Formula  Symmetry  Case  Functional  Result
monoclinic InTaN<sub>2</sub>O  C2/m, No. 12  -  DFT-PBEsol  minimum distance from Ta to its nearest neighbors 2.020 Å; distance from Ta to its farthest first-shell neighbor 2.094 Å
anduoite (RuAs<sub>2</sub>)  -  (001) in-plane biaxial strain of +2%  DFT-PBE  calculated minimum direct band gap 0.750 eV